rhombohedral CaFe2Sb2(PO4)6 (#148) by r2SCAN+U → field gradient Vzz (Ca) -5.26 ×10²¹ V/m², field gradient's asymmetry (Ca) 0.00, quadrupole coupling size (Ca) 5.19 MHz, highest NQR line (Ca) 1.11 MHz, field gradient Vzz (Fe) -0.75 ×10²¹ V/m², field gradient's asymmetry (Fe) 0.00
orthorhombic HfTa2N4 (#63) by r²SCAN → states at the Fermi level per eV per atom of its element (Hf 5d) 0.30, states at the Fermi level per eV per atom of its element (Ta 5d) 0.77, states at the Fermi level per eV per atom of its element (N 2p) 0.14
GdYAgIn (F-43m) by r²SCAN → nearest neighbours (Gd–Ag) 3.22 Å, nearest neighbours (Gd–In) 3.22 Å, nearest neighbours (Y–Ag) 3.22 Å
tetragonal Ba2FeO3F (#129) by r2SCAN+U → net moment 0.0 μB per atom